DFT results

Compound; Symmetry; System; Method; Result
Cu3O4; P21/c, No. 14; temperature: 300; Boltzmann equation in PET-MAD, on a structure that the potential relaxed and DFT didn't; "Tr(κL)/3 at 300 K (BTE, ML interatomic potential) 48.61 W/m-K; highest principal lattice thermal conductivity at 300 K from the Peierls–Boltzmann equation with a machine-learned force field 81.08 W/m-K; smallest principal value of the MLIP-based BTE lattice thermal conductivity tensor at 300 K 32.28 W/m-K; κL anisotropy (max/min) at 300 K from the phonon BTE with an ML potential 2.51; mean phonon thermal conductivity κph at 300 K for isotopically pure material (Boltzmann transport, machine-learned force field) 50.84 W/m-K; average phonon broadening relative to mode frequency at 300 K from the BTE with a machine-learning force field 0.47 %"
Pd6ThO8; Fm-3m; -; HSE06 hybrid DFT; computed direct gap Eg^dir 2.87 eV
Na4Eu(CN2)3; Im-3m, No. 229; -; PBEsol+U; "ε∞ 3.49; min. optical phonon freq. 72 cm⁻¹; highest phonon frequency at Γ with the non-analytical term correction 2090 cm⁻¹; dielectric factor 1/ε∞ − 1/ε0 in the Fröhlich coupling 0.208"
In4Bi3Sb; Fm-3m; -; r2SCAN+rVV10; bulk modulus B0 24 GPa
Ti3V2O6; C2/m, No. 12; -; r2SCAN meta-GGA; "ρ_calc 5.07 g cm⁻³; E_hull (compound itself excluded from the hull) 73 meV/atom; E_coh 6.41 eV per atom; density of states at the Fermi level 0.04 per eV per atom"
SrGe2O5; Pnma; -; HSE06 hybrid DFT; computed direct gap Eg^dir 4.60 eV
Sn17Te7S24Cl20; P1, No. 1; -; r2SCAN+rVV10; ΔEf -0.69 eV per atom
Fe3Rh2Ir3; P4/mmm; -; r2SCAN meta-GGA; "ρ_calc 14.70 g cm⁻³; E_hull (compound itself excluded from the hull) 66 meV/atom; E_coh 5.89 eV per atom; density of states at the Fermi level 0.60 per eV per atom"